Calculated properties

Q: What does r²SCAN with HSE06 band edges give for the Sc$_{3}$Si$_{5}$/CdSe (0001) metal-semiconductor junction (remark: this method failed a lab check: a barrier's change between two contacts on one III–V crystal; this method failed a lab check: a barrier's change between two nitrides or other such compounds on Si or Ge)?
A: The n-type Schottky barrier height is -0.42 eV and the p-type Schottky barrier height is 1.83 eV.

Q: What does r²SCAN with HSE06 band edges give for ZrGa2 on diamond(001) (remark: this method failed its lab check)?
A: The n-type Schottky barrier height is 3.91 eV and the p-type Schottky barrier height is 1.38 eV.

Task: estimate the r²SCAN+rVV10 with HSE06 band edges result for monoclinic As$_{2}$S$_{3}$ (010) contacted by tetragonal WSi$_{2}$ (101) (remark: this method failed a lab check: a barrier's change between two metals on one substrate).
Answer: n-type Schottky barrier height 0.94 eV and p-type Schottky barrier height 1.76 eV

Task: estimate the r²SCAN with HSE06 band edges result for the La/AlP (001) metal-semiconductor junction (remark: this method failed a lab check: a barrier's change between two contacts on one III–V crystal; this method failed a lab check: a barrier's change between two nitrides or other such compounds on Si or Ge).
Answer: n-type Schottky barrier height 0.01 eV and p-type Schottky barrier height 2.25 eV

Task: estimate the r²SCAN with hybrid band edges result for the amorphous Si$_{0.8}$Ca$_{0.2}$O$_{1.8}$/4H-SiC interface (remark: a learned potential made the glass; this method failed a lab check: barrier for electrons).
Answer: conduction band discontinuity (Si$_{0.8}$Ca$_{0.2}$O$_{1.8}$ minus 4H-SiC) 2.667 eV

Task: estimate the r²SCAN with HSE06 band edges result for the Cu$_{3}$Se$_{2}$/Si (111) metal-semiconductor junction (remark: this method failed its lab check).
Answer: n-type Schottky barrier height 0.65 eV and p-type Schottky barrier height 0.47 eV

Q: What does r²SCAN with HSE06 band edges give for Ni2B on ZnO(000-1) (remark: this method failed its lab check)?
A: The n-type Schottky barrier height is -0.06 eV and the p-type Schottky barrier height is 2.56 eV.

Task: estimate the r²SCAN with hybrid band edges result for the amorphous Lu$_{0.9}$Ti$_{0.1}$O$_{1.55}$/GaN interface (remark: a learned potential made the glass; this method failed a lab check: barrier for electrons).
Answer: conduction band discontinuity (Lu$_{0.9}$Ti$_{0.1}$O$_{1.55}$ minus GaN) 1.41 eV

Task: estimate the r²SCAN+rVV10 with HSE06 band edges result for monolayer TiS3 on RuAl(110) (remark: the sheet didn't stay whole; this method failed a lab check: a barrier's change between two contacts, against spectra).
Answer: n-type Schottky barrier height 0.034 eV and p-type Schottky barrier height 1.081 eV

Task: estimate the r²SCAN+rVV10 with HSE06 band edges result for trigonal Se (10$\bar{1}$0) contacted by δ-TaNi$_{3}$ (001) (remark: this method failed a lab check: a barrier's change between two metals on one substrate).
Answer: n-type Schottky barrier height 1.11 eV and p-type Schottky barrier height 0.47 eV

Q: What does r²SCAN+rVV10 with HSE06 band edges give for trigonal Ge$_{2}$As$_{2}$Te$_{5}$ (0001) contacted by hexagonal MoP (0001) (remark: this method failed a lab check: a barrier's change between two metals on one substrate)?
A: The n-type Schottky barrier height is 0.10 eV and the p-type Schottky barrier height is 0.35 eV.

Task: estimate the r²SCAN with hybrid band edges result for the amorphous Al$_{0.9}$Zr$_{0.1}$O$_{1.33}$N$_{0.15}$/SiGe interface (remark: a learned potential made the glass; this method failed its lab check).
Answer: conduction band discontinuity (Al$_{0.9}$Zr$_{0.1}$O$_{1.33}$N$_{0.15}$ minus SiGe) 2.178 eV and valence band discontinuity (barrier for holes from SiGe into Al$_{0.9}$Zr$_{0.1}$O$_{1.33}$N$_{0.15}$) 3.475 eV

Q: What does r²SCAN with HSE06 band edges give for the NiGa/CdTe (001) metal-semiconductor junction (remark: this method failed a lab check: a barrier's change between two contacts on one III–V crystal; this method failed a lab check: a barrier's change between two nitrides or other such compounds on Si or Ge)?
A: The n-type Schottky barrier height is 0.93 eV and the p-type Schottky barrier height is 0.32 eV.

Task: estimate the r²SCAN with HSE06 band edges result for the VSi$_{2}$/InGaAs$_{2}$ (001) metal-semiconductor junction (remark: this method failed a lab check: a barrier's change between two contacts on one III–V crystal; this method failed a lab check: a barrier's change between two nitrides or other such compounds on Si or Ge).
Answer: n-type Schottky barrier height -0.04 eV and p-type Schottky barrier height 0.56 eV

Q: What does r²SCAN+rVV10 with HSE06 band edges give for tetragonal BaTiO$_{3}$ (100) contacted by orthorhombic CuSe$_{2}$ (101) (remark: this method failed a lab check: a barrier's change between two metals on one substrate)?
A: The n-type Schottky barrier height is 1.35 eV and the p-type Schottky barrier height is 1.93 eV.

Q: What does r²SCAN+rVV10 with HSE06 band edges give for I4/mmm NbPd3(001) on Pbca PdS2(001) (remark: this method failed a lab check: a barrier's change between two metals on one substrate)?
A: The n-type Schottky barrier height is 0.26 eV and the p-type Schottky barrier height is 0.64 eV.